- periodic bulk crystal of SnF₄ [I4/mmm], etch reaction SnF4(s) + 2 H2(g) → SnH2F2(g) + 2 HF(g): rev-vdW-DF2//r2SCAN+rVV10 (remark: only r2SCAN+rVV10 has a lab check's verdict) energy of the overall reaction per atom removed 1.91 eV
- GaF3(01-12) at its fivefold site, reaction Ga* + 3 F* + N2H4(g) → Ga vacancy + GaF3(N2H4)(g) at a top Ga atom (originally bonded to 5 F), 2.01 nm² cell: HSE06-D3(BJ)//r2SCAN+rVV10 (remark: not checked against measurements) energy of the overall reaction per atom removed 2.55 eV
- periodic bulk crystal of LaF₃ [P-3c1], etch reaction LaF3(s) + 3 NH3(g) → La(NH2)3(g) + 3 HF(g): rev-vdW-DF2//r2SCAN+rVV10 (remark: only r2SCAN+rVV10 has a lab check's verdict) energy of the overall reaction per atom removed 8.60 eV
- bulk PdCl2 [Pnnm], etch reaction PdCl2(s) + HI(g) → PdClI(g) + HCl(g): rev-vdW-DF2//r2SCAN+rVV10 (remark: only r2SCAN+rVV10 has a lab check's verdict; another spin state is close in energy) energy of the overall reaction per atom removed 2.09 eV
- periodic bulk crystal of MnCl₂ [R-3m], etch reaction MnCl2(s) + N2H4(g) → MnCl2(N2H4)(g): RPBE//r2SCAN+rVV10 (remark: only r2SCAN+rVV10 has a lab check's verdict) energy of the overall reaction per atom removed 0.07 eV
- clean β-Ga₂O₃(010), reaction Ga* + 3 HCl(g) + NMe3(g) → Ga vacancy holding 3 H + GaCl3(NMe3)(g) at a top Ga atom (originally bonded to 3 O), surface unit cell of 1.37 nm²: RPBE//r2SCAN+rVV10 (remark: not checked against measurements; the surface is metastable, as it has a lower form) energy of the overall reaction per atom removed -4.98 eV
- (101̄4) NiCl₂ with one additional NiCl₂ unit, reaction Ni* + 2 Cl* + THF(g) → NiCl2(THF)(g) at the added Ni atom (originally bonded to 4 Cl), surface unit cell of 1.44 nm²: HSE06-D3(BJ)//r2SCAN+rVV10 (remark: not checked against measurements) energy of the overall reaction per atom removed 0.46 eV
- periodic bulk crystal of SrF₂ [Fm-3m], etch reaction SrF2(s) + PMe3(g) → SrF2(PMe3)(g): r2SCAN+rVV10 energy of the overall reaction per atom removed 3.85 eV